Computed values

Ta-W-Mo compound Ta₂W₃Mo₂ (space group R-3m, #166) by DFT (PBEsol) => bulk modulus 280 GPa